Computed values

## Li2Cu4AlSi in P4/mmm
r2SCAN meta-GGA results
transparency bandwidth above the lowest plasmon energy: 0.00 eV
spectral bandwidth of optical hyperbolicity: 0.00 eV
C*$_{ab}$: 32
lightness in CIE L*a*b* colour space: 75
CIELAB a*: 28
b* color value (+ yellow, − blue): 15

## SrNd$_3$Te$_4$ in R-3m, rhombohedral
r2SCAN meta-GGA results
transparency bandwidth above the lowest plasmon energy: 0.00 eV
spectral bandwidth of optical hyperbolicity: 0.24 eV
C*$_{ab}$: 27
lightness in CIE L*a*b* colour space: 36
CIELAB a*: 21
b* color value (+ yellow, − blue): -17

## Mg$_{15}$Ti$_2$O$_{14}$NF$_4$ in P-3m1, trigonal
r2SCAN meta-GGA results
transparency bandwidth above the lowest plasmon energy: 0.23 eV
spectral bandwidth of optical hyperbolicity: 0.83 eV
C*$_{ab}$: 10
lightness in CIE L*a*b* colour space: 34
CIELAB a*: 7
b* color value (+ yellow, − blue): 8

## Sr$_5$La$_2$Bi$_2$MgAlO$_9$ in Cmmm, orthorhombic
r2SCAN meta-GGA results
transparency bandwidth above the lowest plasmon energy: 1.16 eV
spectral bandwidth of optical hyperbolicity: 1.67 eV
C*$_{ab}$: 37
lightness in CIE L*a*b* colour space: 41
CIELAB a*: 37
b* color value (+ yellow, − blue): 2

## In2AlS4 in Fd-3m
r2SCAN meta-GGA results
transparency bandwidth above the lowest plasmon energy: 1.25 eV
spectral bandwidth of optical hyperbolicity: 0.00 eV
C*$_{ab}$: 16
lightness in CIE L*a*b* colour space: 42
CIELAB a*: -6
b* color value (+ yellow, − blue): -15

## CsCu$_3$SeS$_2$ in P4$_2$/mmc, tetragonal
r2SCAN meta-GGA results
transparency bandwidth above the lowest plasmon energy: 0.00 eV
spectral bandwidth of optical hyperbolicity: 0.00 eV
C*$_{ab}$: 20
lightness in CIE L*a*b* colour space: 34
CIELAB a*: 18
b* color value (+ yellow, − blue): -9

## Ba2PbBiO6 in R-3
r2SCAN+rVV10 results
transparency bandwidth above the lowest plasmon energy: 0.75 eV
spectral bandwidth of optical hyperbolicity: 0.00 eV
C*$_{ab}$: 16
lightness in CIE L*a*b* colour space: 36
CIELAB a*: -12
b* color value (+ yellow, − blue): -11

## Ti$_4$Ge$_2$N$_7$ in R-3m, rhombohedral
r2SCAN+rVV10 results
transparency bandwidth above the lowest plasmon energy: 0.01 eV
spectral bandwidth of optical hyperbolicity: 0.54 eV
C*$_{ab}$: 17
lightness in CIE L*a*b* colour space: 43
CIELAB a*: 8
b* color value (+ yellow, − blue): -15

## PtAlSi in F-43m, cubic
r2SCAN meta-GGA results
transparency bandwidth above the lowest plasmon energy: 0.00 eV
spectral bandwidth of optical hyperbolicity: 0.00 eV
C*$_{ab}$: 43
lightness in CIE L*a*b* colour space: 70
CIELAB a*: 33
b* color value (+ yellow, − blue): 27

## Nd$_7$Cu$_8$O$_{16}$ in I4/mmm, tetragonal
r2SCAN meta-GGA results
transparency bandwidth above the lowest plasmon energy: 0.00 eV
spectral bandwidth of optical hyperbolicity: 0.61 eV
C*$_{ab}$: 6
lightness in CIE L*a*b* colour space: 42
CIELAB a*: -3
b* color value (+ yellow, − blue): -6

## Na$_3$SnBi$_2$ in Fmm2, orthorhombic
r2SCAN+rVV10 results
transparency bandwidth above the lowest plasmon energy: 0.00 eV
spectral bandwidth of optical hyperbolicity: 1.55 eV
C*$_{ab}$: 1
lightness in CIE L*a*b* colour space: 84
CIELAB a*: -1
b* color value (+ yellow, − blue): 0.0

## Ca$_2$CuTa$_3$N$_6$ in R-3m, rhombohedral
r2SCAN+rVV10 results
transparency bandwidth above the lowest plasmon energy: 0.09 eV
spectral bandwidth of optical hyperbolicity: 0.00 eV
C*$_{ab}$: 9
lightness in CIE L*a*b* colour space: 61
CIELAB a*: -8
b* color value (+ yellow, − blue): 2

## MgSc$_6$S$_8$ in Fm-3m, cubic
r2SCAN meta-GGA results
transparency bandwidth above the lowest plasmon energy: 1.20 eV
spectral bandwidth of optical hyperbolicity: 0.00 eV
C*$_{ab}$: 49
lightness in CIE L*a*b* colour space: 35
CIELAB a*: 47
b* color value (+ yellow, − blue): -10

## Sr$_2$TiTaO$_6$ in I4/m, tetragonal
r2SCAN meta-GGA results
transparency bandwidth above the lowest plasmon energy: 2.99 eV
spectral bandwidth of optical hyperbolicity: 0.00 eV
C*$_{ab}$: 16
lightness in CIE L*a*b* colour space: 25
CIELAB a*: -5
b* color value (+ yellow, − blue): -16

## AlZr$_4$S$_8$ in F-43m, cubic
r2SCAN+rVV10 results
transparency bandwidth above the lowest plasmon energy: 0.00 eV
spectral bandwidth of optical hyperbolicity: 0.00 eV
C*$_{ab}$: 19
lightness in CIE L*a*b* colour space: 52
CIELAB a*: 0.00
b* color value (+ yellow, − blue): -19

## Rb$_2$Cu$_3$Se$_3$ in Cmcm, orthorhombic
r2SCAN+rVV10 results
transparency bandwidth above the lowest plasmon energy: 1.16 eV
spectral bandwidth of optical hyperbolicity: 1.44 eV
C*$_{ab}$: 16
lightness in CIE L*a*b* colour space: 34
CIELAB a*: -2
b* color value (+ yellow, − blue): -16

## LiMg4Cu4Ge4 in P-43m
r2SCAN+rVV10 results
transparency bandwidth above the lowest plasmon energy: 0.00 eV
spectral bandwidth of optical hyperbolicity: 0.00 eV
C*$_{ab}$: 37
lightness in CIE L*a*b* colour space: 49
CIELAB a*: 12
b* color value (+ yellow, − blue): -36

## Sr$_3$Hg$_2$H$_4$ in I4/mmm, tetragonal
r2SCAN meta-GGA results
transparency bandwidth above the lowest plasmon energy: 0.00 eV
spectral bandwidth of optical hyperbolicity: 0.00 eV
C*$_{ab}$: 9
lightness in CIE L*a*b* colour space: 70
CIELAB a*: 7
b* color value (+ yellow, − blue): 6

## CaYC$_4$ in I4$_1$/amd, tetragonal
r2SCAN meta-GGA results
transparency bandwidth above the lowest plasmon energy: 1.90 eV
spectral bandwidth of optical hyperbolicity: 0.25 eV
C*$_{ab}$: 71
lightness in CIE L*a*b* colour space: 73
CIELAB a*: 18
b* color value (+ yellow, − blue): 68

## CaHf3N4 in Pm-3m
r2SCAN meta-GGA results
transparency bandwidth above the lowest plasmon energy: 0.37 eV
spectral bandwidth of optical hyperbolicity: 0.00 eV
C*$_{ab}$: 73
lightness in CIE L*a*b* colour space: 79
CIELAB a*: 9
b* color value (+ yellow, − blue): 73

## Sc$_5$O$_6$ in C2/m, monoclinic
r2SCAN meta-GGA results
transparency bandwidth above the lowest plasmon energy: 2.54 eV
spectral bandwidth of optical hyperbolicity: 0.00 eV
C*$_{ab}$: 29
lightness in CIE L*a*b* colour space: 86
CIELAB a*: -6
b* color value (+ yellow, − blue): 29

## PbLuMn$_2$Te$_8$ in Amm2, orthorhombic
r2SCAN+rVV10 results
transparency bandwidth above the lowest plasmon energy: 0.00 eV
spectral bandwidth of optical hyperbolicity: 0.78 eV
C*$_{ab}$: 16
lightness in CIE L*a*b* colour space: 60
CIELAB a*: -5
b* color value (+ yellow, − blue): -15